crystal  system  theory  remark  result
Si(110):H (1 H per top Si)  etch step (*Si)Si(OH)3 + H2O(g) → *SiH + Si(OH)4(g) (H2O breaking the last Si-Si back bond; once the site has reacted with 2 H2O), 1.25 nm² cell  r²SCAN+rVV10  may include the relief of strain in an etched pit  outward surface dipole change per cell from before to after the step, with any gas-phase product removed -0.08 e Å
bare α-quartz SiO2(0001), closed by siloxane bridges  reaction SiH2(NEt2)2 → SiH2(NEt2)* + NEt2* (dissociative adsorption), 1.44 nm² cell  r²SCAN+rVV10  the saddle may be that of another motion  Δμ_⊥ per cell (TS minus unreacted surface, positive toward vacuum) 0.58 e Å